DFT results

According to r2SCAN meta-GGA, a lithium–iron defect pair (Li$_\text{i}$–Fe$_\text{Ga}$) in wurtzite GaN (charge 0, Cs symmetry, local vibrational mode: the 2nd highest of 6, mostly of atoms other than the defect's Li) (remark: may lie within the host's longitudinal optical band) has an isotope shift of the harmonic wavenumber (⁶Li in place of ⁷Li at the defect's Li) of 5.6 cm-1.